Calculated properties

[DFT-r2SCAN] Fe9LaNb2 (R-3m): Fe 3d orbital occupancy per atom = 6.7, occupied Fe 3d band centre relative to EF = -2.57 eV
[DFT-r2SCAN] Si2Ta2V (P4/mbm): stiffness coefficient c11 = 371 GPa, stiffness coefficient c12 = 109 GPa, stiffness coefficient c13 = 156 GPa, stiffness coefficient c33 = 330 GPa, stiffness coefficient c44 = 169 GPa, stiffness coefficient c66 = 141 GPa
[DFT-r2SCAN] AsGe2Nb5 (I4/mcm): stiffness coefficient c11 = 354 GPa, stiffness coefficient c12 = 107 GPa, stiffness coefficient c13 = 131 GPa, stiffness coefficient c33 = 301 GPa, stiffness coefficient c44 = 108 GPa, stiffness coefficient c66 = 102 GPa
[DFT-r2SCAN] CuMgPd2 (I4/mmm): optical dielectric constant (real part, 633 nm) = -9.4, absorptive part ε2 of the complex permittivity for 633 nm light = 17
[DFT-r2SCAN] SrCoRuSi2 (I-4m2): N_4d(EF) of Sr in states/(eV·Sr atom) = 0.34, N_3d(EF) of Co in states/(eV·Co atom) = 0.54, N_4d(EF) of Ru in states/(eV·Ru atom) = 0.54, N_3p(EF) of Si in states/(eV·Si atom) = 0.27
[DFT-r2SCAN] Al2Ba3Si2 (Immm): stiffness coefficient c44 = 22.5 GPa, stiffness coefficient c55 = 12.4 GPa, stiffness coefficient c66 = 32.8 GPa
[r²SCAN+rVV10] Ag2Se4Tl2U (C2/m): energy above the hull (EAH) = 14 meV atom⁻¹, cohesive energy per atom = 3.85 eV/atom, ρ = 8.26 g/cc, formation energy E_f calculated with spin–orbit coupling (SOC) = -0.725 eV/atom
[r²SCAN+SOC] Ba2Br2FH (P-4m2): magnitude of the valence-band spin splitting = 0.00 meV, magnitude of the conduction-band spin splitting = 0.00 meV
[DFT-r2SCAN] AlCrRuTi (F-43m): mean local plus induced spin moment per Cr atom = 2.99 μ_B
[DFT-r2SCAN] SrRhSn2 (Cmcm): average QTAIM charge of Sr = 1.36 e, average QTAIM charge of Rh = -1.11 e, average QTAIM charge of Sn = -0.13 e
[r²SCAN shifted to the HSE06 gap] barium titanate (C2/c): long-wavelength refractive index = 1.98, electronic dielectric constant = 3.92, index of refraction at 589 nm = 2.03, long-wavelength Δn = 0.088, Δn at 589 nm = 0.097, Abbe number (νd) = 31; vs experimental value: BaTiO3 (P4mm): refractive index 2.365 (at 546 nm), electronic permittivity 5.4; BaTiO3 (tetragonal, P4mm): size of the birefringence 0.055 (single crystal, 298 K, negative, n_c - n_a = -0.055)
[DFT-r2SCAN] CaLa3Ru (Pmmm): E_f = -0.2 eV/atom
[DFT-r2SCAN] YSc2Pt9 (P4/mmm): mean imaginary part of the interband dielectric function from 800 to 2500 nm = 20
[DFT-r2SCAN] B2CS3Zr6 (C2/m): EFG Vzz (B) = 0.08 ×10²¹ V/m², η of the EFG at B = 0.09, absolute value of the nuclear quadrupole coupling constant of boron = 0.078 MHz, highest-frequency B NQR line = 0.039 MHz, EFG Vzz (C) = 0.35 ×10²¹ V/m², η of the EFG at C = 0.25
[DFT-r2SCAN] Al7Ta6 (R-3m): E_f = -0.3 eV/atom
[DFT-r2SCAN] Nb3Mo7 (C2/m): resistivity × MFP, worst axis = 8.34 ×10⁻¹⁶ Ω m²